DFT results

beta-Si$_3$N$_4$, C–B defect pair ($\mathrm{C_{Si}}$–$\mathrm{B_{Si}}$), spin state with total moment 1 μB for defect charge -2 and 0 μB for defect charge -3 | HSE06 (remark: the pair isn't bound at some charges; such energies were too low in their lab check) | E$_{opt}$ (vertical), electron photoionization to the conduction band from charge -3 3.62 eV | vertical optical emission energy, defect to valence band, charge -3 before capture 2.15 eV
orthorhombic Pca2_1 HfO$_2$ with Al and Y on 3.12% and 3.12% of the cation sites and compensating V_O on 1.56% of the O sites, zero pressure, one Hf$_{30}$AlYO$_{63}$ SQS | LDA (remark: not checked against measurements) | mean optical dielectric constant 5.05
adsorbate-free RuO$_2$(110), reaction Ti(NMe2)4 → Ti(NMe2)3* + NMe2* (dissociative adsorption), slab model with a 1.18 nm² lateral cell | rev-vdW-DF2//r2SCAN+rVV10 (remark: not checked against measurements; its electronic state is in doubt; other bonds change too; r2SCAN+rVV10's magnetism here may be an artefact) | energy change on going from the separated reactants to the product -2.86 eV
O-site F dopant in amorphous InGaZnO (In/Ga/Zn = 1/3/6), threefold O site in the pristine host, with Ga at 1.79 Å and Zn at 1.90 and 2.00 Å | HSE06 (remark: a learned potential made the glass; not checked against measurements; one site in one model; may include the glass's own relaxation; a lower form of another sort isn't counted) | Fermi level, counted upwards from the conduction band minimum, at which the ion takes two electrons and parts into a neutral O vacancy and a distant ion (charge +1) 0.11 eV
zinc-blende SiGe, H–Ga defect pair ($\mathrm{H_{i}}$–$\mathrm{Ga_{Si}}$), ordered alloy, total magnetic moment 1 μB for q = -1 and 0 μB for q = -2, metastable configuration for q = -1 | DD-r2SCAN (remark: one charge is never the lowest (negative U); the pair isn't bound at some charges; depends on the cell's size; such values missed their lab check) | emission linewidth at 0 K for electron capture by the -1 charge state 0.11 eV | free-to-bound emission linewidth at 0 K (hole capture in charge state -2) 0.09 eV
O dangling bond (backed by one Si) with added F near the interface of SiO2 on Si(001) (model 3), at a depth of 5.4 Å in amorphous SiO$_2$ from interface 1 | HSE06 (remark: one site in one model; the passivant doesn't stay bonded at the defect; the defect moves or rebonds away from this site) | total spin magnetization in charge state -2 0.00 μ_B | minimum bond length at the F atom (F–Si bond), charge state -2 1.692 Å | net atomic charge on the F atom from IAO population analysis, charge state -2 -0.62 e
a-In-Ga-O (cation ratio In:Ga = 3:1), In atom (bonded to 5 O; 2.83 Å from the defect) at an O vacancy (charge +2; the missing O was bonded to 3 In; nearest metals In at 2.4 Å, In at 2.6 Å, In at 2.8 Å, In at 2.8 Å and Ga at 2.9 Å) | LAK on r2SCAN geometries (remark: such values missed their lab check, which had only other elements; a learned potential made the glass) | C_Q (e²qQ/h) of ¹¹⁵In 188 MHz
otherwise clean GaN(10-10) containing one Mg in the nearest equivalent top site not bonded to the site, reaction CH3* + H* → CH4(g) (recombinative desorption) at two bonded surface atoms (Ga-CH3 and N-H), slab model with a 1.32 nm² lateral cell | r2SCAN+rVV10 (remark: not checked against measurements) | reaction energy to the separated products 1.48 eV | reaction energy to the adsorbed products, before desorption 1.23 eV | desorption energy of the volatile product 0.25 eV
the reaction Ir(cyclo[C(CH2)CHCHCHCH])* → Ir* + cyclo[C(CH2)CHCHCHCH]* on Ir(100) | rev-vdW-DF2 (remark: this method missed its lab check; an adsorbate's ring lies on the surface, and has nearly left its metal) | E$_a$ from the adsorbed reactant 1.48 eV
GaN(0001) surface with 3/4 ML OH and 1/4 ML H$_2$O atop the surface Ga atoms, etch step *Ga + *OH + HCl(g) + H2O(g) → *Ga-Cl + H2O(g) + H2O(g) (HCl turning OH into H2O, with H2O as the proton's relay), periodic surface cell, 1.05 nm² in area | transition-state theory on RPBE//r2SCAN+rVV10 (remark: not checked against measurements; a barrierless path may exist; the polar slab has an unscreened field; the products lie above the transition state; the saddle may be that of another motion; the surface is metastable, as it has a lower form) | log10 of the rate constant (s⁻¹) from an intermediate at 25 °C 3.3 | log10 of the rate constant (s⁻¹) from an intermediate at 250 °C 7.6 | log10 of the rate constant (s⁻¹) from an intermediate at 600 °C 9.9
reaction Ti(CH3CH(CH2)CH3)CpCl2* → TiCpCl2* + CH3CH(CH2)CH3* on Al-terminated γ-TiAl(110) | RPBE//rev-vdW-DF2 (remark: a lower path, on which other bonds change too, may exist) | E$_a$ from the adsorbed reactant 0.59 eV
o-HfO$_2$ (Pca2$_1$), Sc–C defect pair ($\mathrm{Sc_{Hf}}$–$\mathrm{C_{O}}$), charge +3, at a 3-fold site of O, C1 symmetry, local vibrational mode: the highest of 3 | RPBE at r2SCAN's lattice (remark: its lab check passed, but had no case like this) | harmonic wavenumber ν̃ 1264 cm⁻¹
amorphous InGaZnO$_4$ capped with amorphous Al$_2$O$_3$, O atom (bonded to 1 H at 0.97 Å, 1 Ga at 2.08 Å, 1 Zn at 2.23 Å and 1 In at 2.26 Å; bonded to the added H; 0.9 Å into the amorphous InGaZnO4 from the interface) at an O vacancy with added H and F (charge +2; 0.6 Å into the amorphous InGaZnO4 from the interface) in a stack | HSE06 ΔSCF (remark: atoms' shifts narrowly missed their lab check; one small model of the interface; includes a wider rearrangement of the stack; an unsure alignment) | E$_B$ − ⟨E$_B$⟩ for O 1s (average taken inside the amorphous InGaZnO$_4$ without the defect) 1.94 eV
amorphous SnO$_2$ network, reaction Sn-O + CH3OH → Sn-OCH3 + H-O of one molecule with one Sn-O bond, attack on the Sn of one SnO6 unit, at a 2.09 Å bond selected for a low-lying product, leaving O shared by 3 Sn at 106° and 124° to that bond | r2SCAN+rVV10 (remark: this method missed its lab check on reaction energies; a learned potential made the glass; other bonds change too; the search is unsure in glasses with a metal) | overall reaction energy from the free gas molecule and guest-free glass to the product (negative if downhill) 0.19 eV
alpha-Al$_2$O$_3$ (R-3c), Ta interstitial, charge +1, spin 1, about S6 symmetry, nucleus: Al with 6 O at 1.83 to 1.98 Å, 3.69 Å from the atom with the most spin, mean of 6 alike | PBEsol on HSE06 geometries | net unpaired spin inside the atomic Voronoi polyhedron 0.004 electrons
o-phase Hf$_{0.5}$Zr$_{0.5}$O$_2$ MIM stack (TiN(111) electrodes, O excess of 5.6 atoms nm⁻²), Ti atom (bonded to 5 N at 2.04 to 2.14 Å; 2.2 Å from the defect's centre; 2.3 Å into the electrode from the electrode's outer plane that the polarization points towards) at an N vacancy (3.5 Å into the electrode from the electrode's outer plane that the polarization points towards) in a stack | r2SCAN ΔSCF (remark: atoms' shifts narrowly missed their lab check; one small model of the interface; the oxide has a head-to-head domain wall) | Ti 2p3/2 BE (vs. E$_F$, calibrated to one measured line) 454.87 eV | Ti 2p binding energy shift with respect to the average peak position within the electrode without the defect -0.28 eV
Si(100)-(2×1):H (one H per dimer atom), reaction Si-H* + BCl3 → Si-Cl* + BHCl2 (ligand's swap with surface hydrogen), simulation box cross-sectional area: 1.18 nm2 | transition-state theory on r2SCAN+rVV10 (remark: not checked against measurements) | log10 surface reaction rate constant (s⁻¹, from the adsorbed state, 300 °C) 5.8 | log10 surface reaction rate constant (s⁻¹, from the adsorbed state, 400 °C) 6.7
hexagonal BN, Si–Mg defect pair ($\mathrm{Si_{B}}$–$\mathrm{Mg_{B}}$), at the measured lattice, charge +1, spin 1/2, about C1 symmetry, nucleus: Si with 4 N at 1.63 to 1.99 Å, part of the defect, 4.05 Å from the atom with the most spin | DD-PBE0 on HSE06 geometries (remark: the isotropic part lacks core polarization) | Si-29 contact hyperfine constant -9.41 MHz | A$_{dip}$(²⁹Si) (A∥ = A$_{iso}$ + 2A_dip) -2.33 MHz
hexagonal La$_2$O$_3$, C substitutional on O, total magnetization (μB): 0 for q = +4, 1 for q = +3, metastable minimum for q = +4 | DD-r2SCAN (remark: one charge is never the lowest (negative U); such barriers missed their lab check, and real ones can be far lower) | electron capture barrier from Marcus theory (initial charge state +4) 0.48 eV
aqueous [Pd(SO4)2(H2O)2]²⁻, square planar, singlet, ligand bound by 2 sulfuryl O; ligand, in any protonation state: sulfate | ωB97M-V/SMD//B3LYP-D4 with no outer waters | Pd–O (ligand sulfuryl) Wiberg bond order 0.39 | Pd–OH2 Wiberg bond index 0.30
4H-SiC, Sc–Be defect pair ($\mathrm{Sc_{Si}}$–$\mathrm{Be_{Si}}$), ground-state structure at each charge state q | DD-r2SCAN (remark: not checked against measurements) | relaxation volume in charge state -1 with the Fermi level at the valence band maximum 4.1 Å³ | trace of the relaxation volume tensor for q = -1, E$_F$ at the CBM 3.7 Å³ | gradient of formation energy against tensile biaxial strain, (001) plane, charge -1, p-type limit (E$_F$ at VBM) -22 meV/% | rate of change of the formation energy with uniaxial-stress tensile strain along [100], q = -1, Fermi energy at the valence band edge, lowest value over orientations -147 meV/% | max. dE_f/dε over orientations (uniaxial stress ∥ [100], tensile ε > 0, q = -1, E$_F$ = E$_{VBM}$) 165 meV/%
bare (111)-oriented Rh, band of the rock of CH3 bonded to O (2 modes per cell) at the reacting site before the step OMe* → O* + CH3* (earlier: OMe is adsorbed alone), computational cell 1.0 nm² in area | r2SCAN+rVV10 (remark: not checked against measurements) | surface-normal component of the infrared intensity per cell 0.0 km/mol
reaction 5 MoI$_4$(g) + 3 SiHCl$_3$(g) + 3 H$_2$(g) → Mo$_5$Si$_3$(s) + 10 I2(g) + 9 HCl(g) | optB88-vdW//rev-vdW-DF2 (remark: this method missed its lab check, putting depositions too far uphill) | electronic energy change of the reaction, ΔE 10.40 eV | Gibbs free energy of reaction at 200 °C and 1 bar partial pressure of each gas 5.96 eV | Gibbs free energy of reaction at 300 °C and 1 bar partial pressure of each gas 5.08 eV | Gibbs free energy of reaction at 400 °C and 1 bar partial pressure of each gas 4.21 eV
amorphous HfO$_2$ film on a monolayer of MoS$_2$, S atom (bonded to 3 Mo at 2.39 to 2.40 Å; 2.9 Å from the defect's centre; 1.5 Å into the monolayer MoS2 from the interface) at an O vacancy (charge +2; 1.1 Å into the amorphous HfO2 from the interface) in a stack | PBEsol ΔSCF on HSE06+D3(BJ) geometries (remark: atoms' shifts narrowly missed their lab check; one small model of the interface; the defect has rebonded away from its first site) | chemical shift of the S 2p line relative to its mean in defect-free monolayer MoS$_2$ 0.15 eV | initial-state part of the S 2p shift (relative to the mean line inside the monolayer MoS2 without the defect) 0.18 eV | final-state (screening) part of the S 2p shift (relative to the mean line inside the monolayer MoS2 without the defect) -0.03 eV